Computed values

Task: estimate the HSE06 result for Y2Bi12RuO21(TeO3) (R3).
Answer: calculated energy band gap 1.90 eV

Task: estimate the HSE06 result for LaInSe2 (lanthanum indium selenide) (R-3m).
Answer: calculated energy band gap 1.43 eV

Q: What does r2SCAN+U give for Fe2(SeO3)2(SeO4) (P-1)?
A: The calculated energy band gap is 2.53 eV.

Task: estimate the HSE06 result for CdZn2MnN16H32Cl8 (P2/m).
Answer: calculated energy band gap 4.88 eV

Q: What does DD-RSH-CAM with spin-orbit coupling give for CaMgTeSe (P2_1/m)?
A: The calculated energy band gap is 2.68 eV.

Q: What does r2SCAN+rVV10 give for BiScO4 (bismuth scandium oxide) (I4_1md)?
A: The calculated energy band gap is 0.44 eV.

Task: estimate the HSE06 result for Li12Mg3Hf2Zr7N18 (C2/m).
Answer: calculated energy band gap 2.44 eV

Q: What does HSE06 give for LiSr7GdMg7O16 (Pm)?
A: The calculated energy band gap is 4.29 eV.

Q: What does HSE06 give for Mg5Zn11O(OH)15F15 (P1)?
A: The calculated energy band gap is 3.49 eV.

Task: estimate the r²SCAN result for NiAgAl2 (Fm-3m).
Answer: calculated energy band gap 0.00 eV

Task: estimate the DD-r2SCANH with spin-orbit coupling result for LaTeBr (Pnma).
Answer: calculated energy band gap 3.37 eV

Task: estimate the HSE06 result for Ac4Ti3O12 (R-3).
Answer: calculated energy band gap 4.59 eV

Q: What does HSE06 give for zinc orthosilicate (Pbca)?
A: The calculated energy band gap is 4.65 eV.
In the lab, Zn2SiO4 (willemite, R-3) shows a band gap of 5.4 eV.

Task: estimate the r2SCAN+U result for KCo2O4 (potassium cobalt oxide) (Pmmn).
Answer: calculated energy band gap 1.37 eV

Q: What does DD-r2SCANH with spin-orbit coupling give for YCuSeS (P3m1)?
A: The calculated energy band gap is 2.23 eV.

Task: estimate the HSE06 result for Os3Se8 (osmium selenide) (R-3).
Answer: calculated energy band gap 0.00 eV